First-principles data

We ran RPBE on Ni substituting for W at the Σ9 (114)[1-10] symmetric tilt grain boundary in bcc W (one Ni per 0.21 nm² of grain boundary, 0 K tensile test along the boundary normal without Poisson contraction, 34-site bicrystal, smallest width 4.5 Å, boundary separation 13 Å, strain referenced to the pristine bicrystal length, tensile positive) and found that its normal stress (at 12% strain) is 20.2 GPa and its normal stress (at 15% strain) is 20.6 GPa.
When the interstitially N-doped Σ3 (111)[11̄0] symmetric tilt GB in bcc Mo (one N per 0.17 nm² of grain boundary, 0 K tensile test along the boundary normal without Poisson contraction, 30-site bicrystal, smallest width 4.5 Å, boundary separation 14 Å, strain referenced to the pristine bicrystal length, tensile positive) is calculated with RPBE (remark: not fully relaxed), the normal stress (at 19.5% strain) is 20.7 GPa and the normal stress (at 21% strain) is 20.6 GPa.
When substitutional Pb at the Σ5(310)[001] symmetric tilt grain boundary in fcc Cu (one Pb per 0.20 nm² of grain boundary, 0 K tensile test along the boundary normal without Poisson contraction, 40-site bicrystal, smallest width 3.6 Å, boundary separation 12 Å, strain referenced to the pristine bicrystal length, tensile positive) is calculated with r2SCAN (remark: not fully relaxed), the normal stress (at 21% strain) is 7.9 GPa.
When substitutional Cd at the Σ5(210)[001] symmetric tilt grain boundary in fcc Al (one Cd per 0.18 nm² of grain boundary, 0 K tensile test along the boundary normal without Poisson contraction, 32-site bicrystal, smallest width 4.0 Å, boundary separation 15 Å, strain referenced to the pristine bicrystal length, tensile positive) is calculated with r2SCAN (remark: not fully relaxed), the normal stress (at 15% strain) is 5.1 GPa.
We ran PBEsol on Zr substituting for Ni at the Σ9 (221)[1-10] symmetric tilt grain boundary in CsCl-type NiAl (one Zr per 0.25 nm² of grain boundary, 0 K tensile test along the boundary normal without Poisson contraction, 56-site bicrystal, smallest width 4.0 Å, boundary separation 14 Å, strain referenced to the pristine bicrystal length, tensile positive) (remark: a lower structure of the boundary may exist; a rearranged structure's, as it has already given way in part) and found that its normal stress (at 24% strain) is 17.2 GPa and its normal stress (at 27% strain) is 18.0 GPa.